First-principles data

- amorphous SiO2 with 4.1 OH per 100 Å² of surface, reaction [C2H3O2]* + WF6 → F* + [C2H3O2]WF5 at a full inhibitor layer of acetic acid (bound by AcOH + OH* → C2H3O2* + H2O; 3.4 per nm²), 1.45 nm² surface unit cell, gas-phase pressure of 10 Pa: transition-state theory on HSE06-D3(BJ)//r2SCAN+rVV10 (remark: not checked against measurements; one patch of a glass that a learned potential made; the slab has a lower form; with estimated vibrations) activation energy from the local Arrhenius slope for gaseous product desorption at 400 °C 1.05 eV, log10 of the desorption rate constant of the gaseous product in s⁻¹ at 400 °C 12.2